Simulation summary

crystal  system  theory  remark  core-level Hf 4f7/2 binding energy (from the vacuum level of the adsorbate-free surface, calibrated to one measured line) [eV]
amorphous HfO2 with 6.7 OH groups/nm²  surface Hf atom (bonded to 6 O, and to Cl of the adsorbate; 3.1 Å below the adsorbate-free surface's top heavy atom) beside intact adsorbed HfCl4, adsorbed at an areal density of 0.84/nm²  r²SCAN ΔSCF on r²SCAN+rVV10 geometries  its lab check passed, but had no case like this; one small patch, and a learned potential made the glass; its calibration, in a metal, may not carry over; less sure for a transition metal in a compound  21.09